compound; space group; case; method; result
Ge4C; R3m; +2% biaxial strain in the (0001) plane; HSE06; atomic volume 19.0 Å^3/atom
Cd2Hg4Se3S3; P1; -; MACE-MPA-0+D3(BJ) (machine-learned potential); "G_H 11.44 GPa; isotropic Young's modulus in the Voigt–Reuss–Hill (VRH) scheme 31.88 GPa; ω_max(Γ) of the simulation cell 266.7 cm-1; mixing enthalpy with respect to Cmc21 CdHg2S3 and Cmc21 CdHg2Se3 -3.716 meV/atom; polycrystalline Poisson's ratio ν (Hill average) 0.393; longitudinal sound speed in the polycrystalline material 3.084 km/s"